Calculated properties

hybrid DFT (HSE06) gives trigonal Hf3ZrAl2 [P-3m1] (fixed Hf3NbAl2 cell) a DOS within ~0.2 eV of E_F of 0.609 states/eV per atom.
rev-vdW-DF2 gives rhombohedral zirconium disulphide (ZrS2) [R-3m] (0.5 GPa) a calculated direct band gap of 1.487 eV.
r2SCAN0 predicts that trigonal RbMgBiBr6 [P312] (fixed CsMgBiBr6 cell) has a calculated direct band gap of 5.418 eV.
DFT (LDA) predicts that cubic TiMoNiAl [F-43m] has a formation enthalpy of -0.24 eV atom⁻¹.
WC predicts that Na2PbCl4 [Cmmm] (remark: doubtful) has an electron effective mass of 0.70 mₑ.
DFT-PBEsol gives tetragonal IrNiCuAl3 [P4mm] a DOS within ~0.2 eV of E_F of 0.233 states/eV per atom, a G_Hill of 91.68 GPa, a Hill Young's modulus E_H of 235.0 GPa, a stiffness matrix element C11 of 265.5 GPa, a stiffness matrix element C12 of 140.2 GPa and a stiffness matrix element C13 of 139.1 GPa.
DFT (r2SCAN) gives ScHf2N3 [Immm] a resistivity ρ at 300 K of 12.0 micro-ohm cm.
DFT-PBEsol predicts that 4H-carborundum (-0.5% (10-10) biaxial strain) has a softest optical mode frequency at q = 0 (negative if unstable) of 187.3 cm⁻¹, a κ_l,avg (300 K) of 434.5 W/(m K), a basal-plane (⊥ c) lattice thermal conductivity at T = 300 K of 462.8 W/(m K), a phonon thermal conductivity along the c-axis at 300 K of 377.8 W/(m K) and an average κ_L at 300 K (isotopically pure) of 490.6 W/(m K). Experiment gives SiC (4H, P63mc) a thermal conductivity of 4.9 W/(cm K), or 490 W/(m K) (very high purity, lightly n-type). Experiment gives unstrained SiC (4H, P63mc) a thermal conductivity of 471 W/(m K) (single crystal, in the basal plane, 300 K, semi-insulating) and a thermal conductivity of 324 W/(m K) (single crystal, along c, 300 K, semi-insulating).
DFT-PBEsol predicts that trigonal Ba2Au [P-3m1] has a cell volume per atom of 47.1 Å^3/atom.
rev-vdW-DF2 predicts that tetragonal tin monotelluride (SnTe) [P42/mmc] has a DOS within ~0.2 eV of E_F of 0.720 states/eV per atom.
hybrid DFT (HSE06) predicts that orthorhombic YCo2GeAs [Fmm2] has a cell volume per atom of 15.7 Å^3/atom.
PET-OMat-S (machine-learned potential) predicts that tetragonal Zr4TiCu [P4/mmm] has a formation enthalpy of -0.03 eV atom⁻¹.
hybrid DFT (HSE06) gives CaF2-type cobalt disilicide (uniaxial strain ε = -2% along [111]) a DOS within ~0.2 eV of E_F of 0.260 states/eV per atom, a ⟨v_F⟩ of 9.660 10⁵ m/s, an E(ε) − E(0) of 4.168 meV per atom and an axial stress under uniaxial loading (tensile positive) of -5.518 GPa.
AM05 gives RbAuC2 [P42/mmc] a cell volume per atom of 28.0 Å^3/atom.
SevenNet-l3i5 (machine-learned potential) predicts that triclinic Zn2SnSiSbAs3 [P1] has a formation enthalpy of -0.14 eV atom⁻¹.
HSE06+D3(BJ) gives rhombohedral GeSbSe3 [R-3] (uniaxial strain ε = +1% along [1-100]) a calculated direct band gap of 0.347 eV, an E(ε) − E(0) of 0.497 meV per atom and an axial stress under uniaxial loading (tensile positive) of 0.626 GPa.